GGA-PBEsol gives Ni9GeSb2 [P4/mmm] (remark: without LO-TO splitting) a highest-frequency Γ mode without LO–TO splitting of 277 cm^-1. HSE gives In6GaSb7 [R3] a calculated bandgap energy of 0.3 eV.